Calculated properties

* W5MoNb4Ta2 [I4/mmm, #139]: r2SCAN calculated density 14.43 g/cm3, average nearest-neighbor distance 2.790 Å, length of lattice vector a 4.558 Å, cell length c 19.37 Å, mean interatomic distance between molybdenum and its 8 nearest neighbouring atoms 2.792 Å, mean interatomic distance between tungsten and its 8 nearest neighbouring atoms 2.793 Å
* ZrTi2ZnIn2 [I4/mmm]: r2SCAN calculated density 7.123 g/cm3, average nearest-neighbor distance 2.909 Å, length of lattice vector a 4.242 Å, cell length c 24.98 Å, mean interatomic distance between zirconium and its 12 nearest neighbouring atoms 2.976 Å, mean interatomic distance between titanium and its 12 nearest neighbouring atoms 2.986 Å
* ZnCd3Te4 [P-43m]: r2SCAN calculated density 5.661 g/cm3, average nearest-neighbor distance 2.733 Å, length of lattice vector a 6.446 Å, mean interatomic distance between cadmium and its 4 nearest neighbouring atoms 2.833 Å, mean interatomic distance between zinc and its 4 nearest neighbouring atoms 2.672 Å
* SnCdMgSeS2 [Cm, #8]: HSE06 calculated density 5.052 g/cm3, average nearest-neighbor distance 2.709 Å, length of lattice vector a 20.65 Å, length of lattice vector b 3.934 Å, cell length c 6.832 Å, angle between the a and c axes of the conventional cell 109.3 °
* ordered InSn0.5Ge0.5Bi [Pm, #6]: PBEsol calculated density 8.802 g/cm3, average nearest-neighbor distance 3.141 Å, mean interatomic distance between tin and its 12 nearest neighbouring atoms 3.313 Å, mean interatomic distance between germanium and its 12 nearest neighbouring atoms 3.313 Å
* Lu4S [R-3m, #166]: r2SCAN calculated density 9.280 g/cm3, average nearest-neighbor distance 3.000 Å, length of lattice vector a 3.576 Å, cell length c 35.48 Å, average Lu-site bond length (first coordination sphere) 3.359 Å
* MgHfP2 [R-3m]: r2SCAN calculated density 5.866 g/cm3, average nearest-neighbor distance 2.643 Å, mean interatomic distance between phosphorus and its 6 nearest neighbouring atoms 2.656 Å
* Pd3CdMgSi [R3m, #160]: r2SCAN calculated density 8.287 g/cm3, average nearest-neighbor distance 2.567 Å, mean interatomic distance between magnesium and its 16 nearest neighbouring atoms 3.073 Å, mean interatomic distance between cadmium and its 16 nearest neighbouring atoms 3.074 Å
* In2K2As2O [C2/m, #12]: HSE06 calculated density 4.280 g/cm3, average nearest-neighbor distance 2.504 Å, length of lattice vector a 12.95 Å, length of lattice vector b 4.251 Å, cell length c 7.804 Å, angle between the a and c axes of the conventional cell 121.2 °
* La4AsPI4 [C2/m, #12]: r2SCAN+D3(BJ) calculated density 5.401 g/cm3, average nearest-neighbor distance 3.103 Å, length of lattice vector a 23.14 Å, length of lattice vector b 4.357 Å, cell length c 7.541 Å, angle between the a and c axes of the conventional cell 109.0 °
* MoW4C4 [I4/m, #87]: r2SCAN calculated density 14.72 g/cm3, average nearest-neighbor distance 2.155 Å, length of lattice vector a 6.795 Å, cell length c 4.297 Å, ⟨d⟩ from the W site to its 5 NNs 2.173 Å
* InPtZr [P63/mmc, #194]: r2SCAN calculated density 11.45 g/cm3, average nearest-neighbor distance 2.820 Å, length of lattice vector a 4.761 Å, cell length c 5.927 Å, ⟨d⟩ from the Pt site to its 11 NNs 2.992 Å
* SrSbBiO6 [P312, #149]: r2SCAN calculated density 6.212 g/cm3, average nearest-neighbor distance 2.074 Å, length of lattice vector a 5.434 Å, cell length c 5.375 Å, ⟨d⟩ from the Bi site to its 6 NNs 2.107 Å
* Al2MgSiO6 [R-3, #148]: r2SCAN calculated density 3.776 g/cm3, average nearest-neighbor distance 1.829 Å, length of lattice vector a 4.878 Å, cell length c 12.95 Å, ⟨d⟩ from the Al site to its 3 NNs 1.831 Å
* ordered InP0.4As0.4Sb0.2 [Imm2, #44]: r2SCAN calculated density 5.269 g/cm3, average nearest-neighbor distance 2.631 Å, length of lattice vector a 4.335 Å, length of lattice vector b 4.335 Å, cell length c 30.44 Å, ⟨d⟩ from the In site to its 4 NNs 2.650 Å
* InCsS2 [R-3m, #166]: r2SCAN calculated density 4.787 g/cm3, average nearest-neighbor distance 2.873 Å, length of lattice vector a 3.956 Å, cell length c 23.95 Å, ⟨d⟩ from the In site to its 6 NNs 2.681 Å
* AcLi2BSe2S2 [Fmm2, #42]: r2SCAN calculated density 4.829 g/cm3, average nearest-neighbor distance 2.262 Å, length of lattice vector a 9.008 Å, length of lattice vector b 9.458 Å, cell length c 7.650 Å, average S nearest-neighbor distance 1.927 Å
* OsCaO4 [I41/a, #88]: HSE06 calculated density 6.209 g/cm3, average nearest-neighbor distance 1.896 Å, length of lattice vector a 5.246 Å, cell length c 11.44 Å
* MoZrSe4 [Pmmn, #59]: r2SCAN+rVV10 calculated density 6.126 g/cm3, average nearest-neighbor distance 2.578 Å, length of lattice vector a 3.478 Å, length of lattice vector b 12.86 Å, cell length c 6.095 Å, ⟨d⟩ from the Se site to its 3 NNs 2.621 Å
* NbCsS3 [Amm2, #38]: PBEsol calculated density 3.870 g/cm3, average nearest-neighbor distance 2.509 Å, length of lattice vector a 4.262 Å, length of lattice vector b 7.712 Å, cell length c 8.405 Å, ⟨d⟩ from the Cs site to its 11 NNs 3.638 Å
* BaCaSe2 [R-3m]: r2SCAN calculated density 4.461 g/cm3, average nearest-neighbor distance 3.097 Å, length of lattice vector a 4.444 Å, cell length c 21.90 Å, ⟨d⟩ from the Se site to its 6 NNs 3.152 Å
* Cu2AgNi2Pd [Cmmm, #65]: r2SCAN calculated density 8.522 g/cm3, average nearest-neighbor distance 2.456 Å, length of lattice vector a 5.175 Å, length of lattice vector b 8.788 Å, cell length c 3.932 Å, ⟨d⟩ from the Cu site to its 8 NNs 2.548 Å
* InTa4GeN2 [P-6m2, #187]: r2SCAN calculated density 13.32 g/cm3, average nearest-neighbor distance 2.338 Å, length of lattice vector a 3.207 Å, cell length c 13.15 Å, ⟨d⟩ from the Ta site to its 3 NNs 2.170 Å
* ordered BaHf0.5Zr0.5SiO5 [P-1, #2]: PBEsol (remark: doubtful) calculated density 5.574 g/cm3, length of lattice vector a 5.830 Å, cell length c 7.542 Å, mean interatomic distance between hafnium and its 6 nearest neighbouring atoms 2.088 Å